Q: What does hybrid DFT (HSE06) give for CaAgZnSi2 [I-4m2] (+3% biaxial strain in the (001) plane)?
A: The lowest optical phonon at the zone centre (negative if imaginary) is 77.46 cm⁻¹.

Q: What does PET-OMat-S+D3(BJ) (machine-learned potential) give for Cd4 Hg2 S1 Te5 [No. 156]?
A: The lowest optical phonon at the zone centre (negative if imaginary) is 11.63 cm⁻¹.